{"formula": "NiVO(OH)4·H2O", "sg": "No. 1", "xc": "GGA-PBEsol", "crystallographic density Dx [g/cm3]": 3.59}
{"formula": "MnCu", "sg": "No. 123", "xc": "r²SCAN", "enthalpy of formation [eV atom⁻¹]": -0.06}
{"formula": "ThTiGeO6", "sg": "P312", "xc": "HSE", "average volume per atom [Å³/atom]": 12.2}
{"formula": "orthoferrite EuFeO3", "sg": "Pnma", "measured": "saturation moment per atom 0.008 μB (orthoferrite, in a saturating field, weak ferromagnetic moment of canted antiferromagnet)", "xc": "r2SCAN+U", "total magnetic moment per atom [Bohr magnetons per atom]": 0.00}
{"formula": "Lu2NpSc2Pt5", "sg": "No. 63", "xc": "r²SCAN", "maximum local magnetic moment [Bohr magnetons]": 3.50, "energy gain of the FM state over the most stable alternative spin configuration [meV per magnetic atom]": -21}
{"formula": "KSbP2S6", "sg": "P21", "xc": "r2SCAN+rVV10", "enthalpy of formation [eV atom⁻¹]": -0.58}
{"formula": "LiLuO2", "sg": "No. 166", "xc": "r²SCAN", "enthalpy of formation [eV atom⁻¹]": -3.11}
{"formula": "Cs2CrF5", "sg": "No. 123", "xc": "HSE", "computed Eg^dir [eV]": 5.07, "crystallographic density Dx [g/cm3]": 3.87}